Simulation summary

* Cu (copper) (Fm-3m), brittle cleavage along a (111) sheet of Cr solutes occupying Cu lattice sites, 1 Cr per 4 primitive in-plane unit cells (planar density 4.52 × 10¹⁴ cm⁻²), electrically neutral cell, fracture plane between layers initially 2.06 Å apart: r²SCAN energy per unit area to pull the two half-crystals rigidly apart by 2.2 Å 2.865 J/m2, unrelaxed W_sep at large separation 3.144 J/m2